{"formula": "a-Si3N4 with 4.3 NH2/nm² and 4.3 NH/nm²", "case": "reaction Mo(CO)6 → Mo(CO)5* + CO at a full inhibitor layer of butylamine (bound by BuNH2 → C4H11N*; 1.7 per nm²), 1.16 nm² cell", "xc": "r2SCAN+rVV10", "remark": "one patch of a glass that a learned potential made; the reference layer relaxed to a lower form; the slab has a lower form", "net Bader charge of the reacting N atom at the TS [e]": -1.50, "net Bader charge of the reacting Mo atom at the TS [e]": 1.45, "net Bader charge of the reacting C atom at the TS [e]": 1.10}